Ti2CN (No. 166), neutral vacant titanium site, 28 atoms/cell by LDA => density of electronic states g(E) within roughly 0.4 eV on either side of the Fermi level 0.216 states/eV per atom
TaNbN2 (tantalum niobium nitride) (No. 25) by LDA (VWN) => density of electronic states g(E) within roughly 0.4 eV on either side of the Fermi level 0.098 states/eV per atom
PbGe (lead germanide) (No. 216) by rev-vdW-DF2 => density of electronic states g(E) within roughly 0.4 eV on either side of the Fermi level 0.198 states/eV per atom
diamond-cubic Ge (Fd-3m), P substituting for Ge, 1 in 32 by GFN1-xTB (tight binding) => density of electronic states g(E) within roughly 0.4 eV on either side of the Fermi level 0.128 states/eV per atom
Zr2CS MAX phase (No. 194), neutral carbon-on-sulfur antisite defect, 32 atoms/cell by PBEsol => density of electronic states g(E) within roughly 0.4 eV on either side of the Fermi level 0.244 states/eV per atom
SrPd2PAs (No. 99), potassium substitutional on strontium, with 25% potassium by r2SCAN => density of electronic states g(E) within roughly 0.4 eV on either side of the Fermi level 0.346 states/eV per atom
intermetallic Ni4GaAl3 (No. 123), indium substitutional on aluminum (site 1 of 2), with 16.7% indium by SCAN => density of electronic states g(E) within roughly 0.4 eV on either side of the Fermi level 0.429 states/eV per atom
intermetallic CaPdPb (No. 189) by LDA => density of electronic states g(E) within roughly 0.4 eV on either side of the Fermi level 0.438 states/eV per atom